First-principles data

Within GGA-PBEsol, Li2H2OS (Pm) is found to have an electron effective mass of 0.77 m0.
Within r²SCAN, Na3F2Cl (C2/m) is found to have an electron effective mass of 0.51 m0.
An isolated sheet of Sn3GeSSe7 (+2% equibiaxial in-plane strain) was studied in GGA-PBE (remark: doubtful), where its electron effective mass equals 0.37 m0.
Within r²SCAN, Ba4InNbO8 (C2/m) (remark: doubtful) is found to have an electron effective mass of 2.27 m0.
Within AM05, ordered ZnSe0.8Te0.2 (I-4m2) (+3% shear deformation between [110] and [001]) is found to have an electron effective mass of 0.09 m0.
SnSi4Ge5 (I-4) (+1% uniaxial strain along [001]) was studied in r²SCAN, where its electron effective mass equals 0.26 m0.
YInGa4Al2N8 (Pm) (uniaxial strain ∥ [100]: +1.2%) was studied in GGA-PBE, where its electron effective mass equals 0.19 m0.
willemite-II Si3N4 (I-43d) (-2.4% biaxial strain in the (111) plane) was studied in GFN1-xTB (tight binding), where its electron effective mass equals 0.76 m0. Experimentally, Si3N4 (amorphous) has an electron mass of 0.5 m_e (film, approximate value).
KInClBr (P4mm) was studied in r²SCAN, where its electron effective mass equals 0.36 m0.
Within GGA-PBE, Na2ZnSiO4 (Pc) (+1.2% (001) biaxial strain) is found to have an electron effective mass of 0.42 m0.
Ba2ZrSnO6 (P4/mmm) was studied in GGA-PBE, where its electron effective mass equals 0.39 m0.
Al4Te2SeS (P3m1) was studied in PBE+D3(BJ), where its electron effective mass equals 0.44 m0.